DFT results

At the DFT (r2SCAN) level, CSiSn (space group No. 8) (in the unit cell of GeSiC) shows an average nearest-neighbor distance ⟨d_NN⟩ of 1.827 angstrom and an average distance from the Sn site to its first coordination shell of 2.132 angstrom.